Computed values

Formula & Space group & Case & Method & Remark & Result \\
\hline
Ba$_4$OI$_6$ & No. 186 & - & r²SCAN+rVV10 & - & mean refractive index change per unit pressure 28.16 10⁻³ per GPa; max. stress optical coefficient (SOC) 8.4 per TPa; maximum M$_2$ (longitudinal acoustic mode) 24.44 10⁻¹⁵ s³/kg; maximum Brillouin figure of merit n⁷p²/(ρv) 343.2 10⁻⁹ m² s/kg \\
TlIO3 & R3m & - & r²SCAN+rVV10 & - & mean refractive index change per unit pressure 40.58 10⁻³ per GPa; max. stress optical coefficient (SOC) 35.64 per TPa; maximum M$_2$ (longitudinal acoustic mode) 87.8 10⁻¹⁵ s³/kg; maximum Brillouin figure of merit n⁷p²/(ρv) 1159.6 10⁻⁹ m² s/kg \\
BaPtCl6 & R-3 & - & DFT-r2SCAN & - & theoretical minimum direct energy gap 2.19 eV \\
Ir$_4$Ba$_3$ & No. 166 & - & DFT-r2SCAN & - & magnetization M 0.47 μB/atom \\
NaZnN & P42/mmc & - & DFT-r2SCAN & - & magnetization M 0.00 μB/atom \\
Ca4AsCl5 & P-3m1 & - & DFT-HSE06 & - & theoretical electronic band gap 3.10 eV \\
CdCaLi & No. 44 & - & DFT-r2SCAN & - & energy relative to competing phases 20 meV per atom; density of states at the Fermi level 0.64 per eV per atom \\
CdAuHo & No. 189 & - & DFT-r2SCAN & 4f moments left out & magnetization M 0.00 μB/atom \\
La2ScBi3Te2 & I4/mmm & pair: Bi Te & PET-MAD, in a cluster expansion on structures that the potential relaxed and DFT didn't & - & order–disorder transition temperature from an MLIP-based cluster expansion 2462 K; antisite fraction at 1000 K from an MLIP-based cluster expansion 13 %; cluster-expansion ordering energy based on a machine-learned interatomic potential 124 meV per atom \\
ordered Cs$_{0.5}$Rb$_{0.5}$Au & No. 166 & - & r²SCAN+rVV10 & - & magnetization M 0.00 μB/atom \\
NaSi$_2$N$_3$ & No. 36 & - & r²SCAN, of the electrons alone, at long wavelengths & - & refractive index 1.976; birefringence δ 0.071 \\
SnRb$_2$S$_2$ & No. 6 & - & r²SCAN+rVV10 & - & magnetization M 0.00 μB/atom \\